Calculated properties

Task: estimate the HSE06 on r2SCAN geometries result for a Ga atom (bonded to 5 O; 2.89 Å from the defect) at interstitial H (charge +1; as a hydroxyl; nearest metals Zn at 2.3 Å, Zn at 2.3 Å, Zn at 2.5 Å, In at 2.6 Å and Ga at 2.9 Å) in am-InGaZnO₄ (remark: such values missed their lab check; a learned potential made the glass).
Answer: NQCC C_Q for Ga-71 18.3 MHz

Q: What does optB88-vdW//rev-vdW-DF2 give for C-O bond scission in adsorbed CO to give C* + O* on Al/Co-terminated CoAl(110) (remark: the same calculation in rev-vdW-DF2 missed its lab check)?
A: The Ea from the adsorbed reactant is 1.94 eV and the TS energy vs. gas-phase reactant is -0.29 eV.

Task: estimate the r2SCAN meta-GGA result for Sn-alloyed polar Pca2₁ HfO₂ with Sn on 6.25% of cation sites ((111) film, -2% biaxial strain, one Hf₃₀Sn₂O₆₄ SQS) (remark: not checked against measurements).
Answer: a 5.204 angstrom, b-axis length 4.989 angstrom and unit-cell dimension along the c axis 5.027 angstrom

Q: What does r2SCAN meta-GGA give for an O atom (bonded to 1 In, 1 Ga and 1 Zn; 2.80 Å from the defect) at an O vacancy holding one H (charge +1; as H on metal; the missing O was bonded to 3 In and 1 Ga; nearest metals In at 2.0 Å, Ga at 2.0 Å, In at 2.7 Å, In at 3.3 Å and Ga at 3.6 Å) in amorphous 2:1:1 indium-gallium-zinc oxide (remark: such values missed their lab check; a learned potential made the glass)?
A: The ¹⁷O C_Q is 4.59 MHz and the asymmetry parameter of the nuclear quadrupole interaction is 0.48.

Task: estimate the CCSD(T) with measured sublimation enthalpies and rev-vdW-DF2's formation energy of the solid result for the deposition of NbSi₂(s) from NbCl₅(g) and 13/4 SiH₃N(CH₃)₂(g), releasing 5/4 SiCl₄(g), 13/4 CH₃NCH₂(g) and 13/2 H₂(g).
Answer: enthalpy change of the reaction at 298 K 0.75 eV

Task: estimate the RPBE//rev-vdW-DF2 result for an adlayer of atomic C on Rh(211) (1.07 nm² cell) (remark: the surface itself rearranges; lies above a mixture of thinner and denser layers in rev-vdW-DF2).
Answer: ΔEf per adsorbate at 15.0 nm^-2 vs. CH₄(g) and H₂(g), mean 2.32 eV

Task: estimate the r2SCAN meta-GGA result for interstitial H in amorphous In-Ga-Zn oxide (In:Ga:Zn = 4:1:1) (charge -1, as a hydroxyl whose O is bonded to Zn at 1.98 Å, In at 2.17 Å, with the next O 2.1 Å from H) (remark: a learned potential made the glass; this method's wavenumbers just missed their lab check).
Answer: harmonic O–H stretch wavenumber 3700 cm-1, interatomic distance of the O–H bond 0.968 angstrom and net Bader charge of H 0.57 e

Q: What does r2SCAN meta-GGA give for an O atom (bonded to 2 In, 1 Ga and 1 Zn; 3.97 Å from the defect) at interstitial H (charge -1; as H on metal; nearest metals Ga at 1.7 Å, Ga at 1.8 Å, In at 2.7 Å, Zn at 3.0 Å and Ga at 3.3 Å) in amorphous 2:1:2 indium-gallium-zinc oxide (remark: such values missed their lab check; a learned potential made the glass; usually not the lowest form at this charge)?
A: The ¹⁷O C_Q is -2.12 MHz and the asymmetry parameter of the nuclear quadrupole interaction is 0.45.

Task: estimate the r2SCAN+rVV10 result for Co_4 cluster on monolayer WS₂ (lowest total energy among the structures sampled, no cluster-surface reaction) (remark: this method missed its lab check).
Answer: Eb = [n E_adatom/slab − E_cluster/slab − (n − 1) E_slab]/n 0.62 eV and Eb = (E_slab + n E_atom − E_cluster/slab)/n 2.76 eV

Task: estimate the r2SCAN+rVV10//rev-vdW-DF2 result for *SiHF → *SiF + *H on the Co/Si-terminated CoSi(100) facet (remark: not checked against measurements; the slab's lower magnetic state isn't used).
Answer: ΔE of reaction with adsorbates at infinite separation 0.29 eV

Task: estimate the rev-vdW-DF2//r2SCAN+rVV10 result for the reaction Si-H* + Mo(NMe2)4 → Si-NMe2* + MoH(NMe2)3 (Mo(NMe2)4 = tetrakis(dimethylamido)molybdenum) on Si(100)-(2×1), with one H on each dimer atom (1.18 nm² cell) (remark: r2SCAN+rVV10 missed its lab check on barriers; an electron probably moves on adsorption; from a constrained structure, not a true saddle).
Answer: activation barrier from the adsorbed state 0.95 eV

Task: estimate the ωB97M-V//ωB97X-D3(BJ) result for the gas-phase dissociative electron attachment e⁻ + MoO2Cl(OMe) → MoO2(OMe)⁻ + Cl (remark: not checked against measurements).
Answer: thermochemical threshold at 0 K 2.30 eV

Task: estimate the r2SCAN meta-GGA result for Si₃Ge (P-4m2) containing 1.5×10²¹ B atoms/cm³ in place of 12.5% of the Ge atoms (ordered alloy supercell, periodic charge-neutral doping, pristine r2SCAN lattice constants, SOC not included) (remark: not checked against measurements).
Answer: Fermi level position below the valence band maximum of the undoped host at the same hole concentration with a jellium background 0.428 eV

Q: What does r2SCAN+rVV10 give for one Mo atom on free-standing pristine monolayer 1H-WS2 (where it lands, in a periodic sheet of 81 atoms)?
A: The E_HOMO vs. vacuum level on the side with the atom is -4.36 eV and the LUMO energy relative to the vacuum level on the atom's side is -3.96 eV.

Task: estimate the HSE06 on r2SCAN geometries result for an O atom (bonded to 4 Zn at 1.92 to 2.01 Å) in amorphous ternary oxide containing indium and zinc in a mole ratio of 1 to 3 (pristine, quenched model 1) (remark: such values missed their lab check; a learned potential made the glass).
Answer: ¹⁷O C_Q 1.64 MHz

Task: estimate the HSE06 hybrid DFT result for C_Se substitutional impurity in unsupported 2D penta-PdSe₂ (remark: a hybrid suits the metal reservoir poorly; not checked against measurements).
Answer: formation energy when neutral (from graphite and solid Se) 3.52 eV